Simulation summary

SnHgRa₂ (Fm-3m) (temperature: 600, bands: hse06, carriers: holes, doping: 19) was studied in strained cells' levels (r2SCAN, without spin-orbit coupling), where its holes' deformation potential equals 1.0 eV.

half-Heusler IrHfSb (F-43m) (temperature: 900, bands: hse06, carriers: holes, doping: 19) was studied in strained cells' levels (r2SCAN, without spin-orbit coupling), where its holes' deformation potential equals 2.6 eV.